{"formula": "ScLuLa2O6", "sg": "P3m1, #156", "case": "(11-20) face, 3.7 Å film", "xc": "sX-LDA", "calculated smallest direct gap [eV]": 3.776}
{"formula": "In3Ti9O2", "sg": "P-3m1, #164", "case": "neutral O vacancy, 28-atom cell, from the pure elements", "xc": "r²SCAN", "defect formation energy [eV]": 5.58}
{"formula": "Y5Bi4S", "sg": "I4/m", "case": "(001) surface, 12.3 Å film", "xc": "GGA-PBEsol", "work function [eV]": 3.72}
{"formula": "Na2CdBr3Cl", "sg": "Amm2", "xc": "GGA-PBEsol", "energy of formation [eV per atom]": -1.42}
{"formula": "RhMoTi3", "sg": "Cmcm, #63", "case": "(001) face, 8.8 Å film", "xc": "r²SCAN+SOC", "work function [eV]": 4.47}
{"formula": "Pb5S2SeTe2", "sg": "C2/m, #12", "xc": "r²SCAN+SOC", "remark": "doubtful: it includes the strain energy of another functional's geometry", "energy of formation [eV per atom]": -0.48}
{"formula": "PdMoHf4", "sg": "P4/mmm, #123", "case": "(110) face, 9.4 Å film", "xc": "r²SCAN", "mean distance to the nearest neighbour [Å]": 2.769, "distance between the film's outermost nuclei [Å]": 6.982, "shortest distance between two atoms [Å]": 2.711}
{"formula": "SnIn", "sg": "Pmmn, #59", "case": "(001) face, 6.7 Å film", "xc": "rev-vdW-DF2", "density of states within about 0.2 eV of the Fermi level [states/eV per atom]": 0.398}
{"formula": "ZnO2", "sg": "Pa-3", "case": "Nb substituting for Zn, 1 in 8", "xc": "r²SCAN", "net spin moment of the cell [μB]": 3, "largest spin moment on one atom [μB]": 0.602}
{"formula": "CoFe5Mn2", "sg": "R3m, #160", "xc": "r²SCAN", "bulk modulus [GPa]": 312}
{"formula": "CuRuNb", "sg": "I4mm, #107", "case": "(110) face, 4.6 Å film", "xc": "r²SCAN", "density of states within about 0.2 eV of the Fermi level [states/eV per atom]": 0.893}
{"formula": "SrIrSi2Ge", "sg": "Fmm2", "xc": "rMS-RPBEl", "density of states within about 0.4 eV of the Fermi level [states/eV per atom]": 0.364}